First-principles data

MnPtCu$_2$ in I4/mmm, tetragonal, Ga atom occupying a Cu lattice site ($\mathrm{Ga_{Cu}}$), 25% Ga doping by HSEsol → density of states within about 0.4 eV of the Fermi energy 0.225 states/eV per atom, spin polarization around the Fermi energy -3.73 %, total spin moment m$_s$ of the cell 8.663 μ_B, largest atomic spin magnetic moment 4.253 μ_B
ZrPd5Ga in P4/mmm, neutral Pd vacancy (12-fold site), 28-atom cell by optPBE-vdW → density of states within about 0.4 eV of the Fermi energy 0.209 states/eV per atom
VNi14Ge in P4/mmm by r²SCAN (remark: doubtful) → density of states within about 0.4 eV of the Fermi energy 1.003 states/eV per atom, spin polarization around the Fermi energy -62.52 %, largest atomic spin magnetic moment 0.916 μ_B
V$_{12}$Mo$_2$SiGe in Fm$\bar{3}$, cubic by PBEsol → density of states within about 0.4 eV of the Fermi energy 0.972 states/eV per atom, mixing enthalpy with respect to Pm$\bar{3}$ V$_6$MoSi and Pm$\bar{3}$ V$_6$MoGe -0.580 meV per atom
Nb4TeS5 in Cm by SCAN+rVV10 → density of states within about 0.4 eV of the Fermi energy 0.506 states/eV per atom
CrPdPt2 in P4/mmm by LDA → density of states within about 0.4 eV of the Fermi energy 1.091 states/eV per atom, spin polarization around the Fermi energy 58.85 %, largest atomic spin magnetic moment 2.517 μ_B, MCA energy (positive for easy-axis anisotropy) -0.883 meV per atom, magnetocrystalline anisotropy energy density (positive for an easy axis) -10.17 MJ/m³, element-resolved orbital moment for the most magnetic element 0.037 μ_B
SrAlGa$_5$ in P4mm, tetragonal by r²SCAN-L → density of states within about 0.4 eV of the Fermi energy 0.297 states/eV per atom
V$_{13}$W$_3$ in Amm2, orthorhombic, Mo atom occupying a W lattice site ($\mathrm{Mo_{W}}$) (next to 12 V and 2 W), 1 out of 6 by HSE06 → density of states within about 0.4 eV of the Fermi energy 1.121 states/eV per atom
RhPdCuAl in F$\bar{4}$3m, cubic, neutral Cu antisite on the Rh site ($\mathrm{Cu_{Rh}}$), cell size N$_{atoms}$ = 32 by r²SCAN → density of states within about 0.4 eV of the Fermi energy 0.260 states/eV per atom
Pd$_5$Ag$_4$Zn in P4/mmm, tetragonal by r²SCAN → density of states within about 0.4 eV of the Fermi energy 0.403 states/eV per atom
VWRh$_4$ in P2/m, monoclinic by PBEsol (remark: doubtful: it relaxed to a cell whose proportions differ from the given one's by over 8%) → density of states within about 0.4 eV of the Fermi energy 0.945 states/eV per atom, mixing enthalpy with respect to I4/mmm WRh$_2$ and I4/mmm VRh$_2$ 1.251 meV per atom
A15 V$_3$Al by r²SCAN → density of states within about 0.4 eV of the Fermi energy 1.423 states/eV per atom